crystal, case, theory, remark, result
Ar at the Σ7 (321)[-111] symmetric tilt grain boundary in bcc Mo, one solute atom per 0.93 nm², r²SCAN, only its sign was checked against measurements, "Δ(2γ_int) per solute atom in the Rice-Wang model, solute at its most stable site on either fracture surface (negative = embrittling) -6.39 eV; areal change in separation energy caused by the solute, for the most favorable site on either fracture surface -1.10 J/m^2"
substitutional Al on the Ni site at the coincidence-site-lattice interface between Si-terminated NiSi2(111) and Ti-terminated TiN(111), "0.88 nm² of interface per solute atom, surface cell ratio 7:12, relative rotation 10.9°, residual TiN strain -2.8% / -2.8%", r²SCAN, "this method missed its lab check; an idealized interface, with no sites tried inside the TiN; the conductor would break within itself first", "change in ideal work of separation per segregant atom, Rice-Wang thermodynamic model, segregant on the TiN fracture surface (negative if embrittling) 0.56 eV; change in work of separation per unit area, solute on the TiN fracture surface 0.10 J/m^2"